Computed values

Ru at the Rh/TaN coincidence phase boundary, (111) plane of Rh against the Ta-terminated (0001) plane of WC-type TaN, ground-state solute site, one solute per 1.00 nm² of interface, lattice-matched at 16:13 surface cells with a 13.9° twist, TaN strained by 1.5% and 1.5%; r2SCAN meta-GGA (remark: an idealized interface, with no sites tried inside the TaN); shortest Ru-Rh distance from the solute 2.64 Å; Bader charge of the Ru solute 0.22 e; Hirshfeld magnetic moment of the Ru solute 0.00 μB; Voronoi volume of the Ru solute 13.7 Å³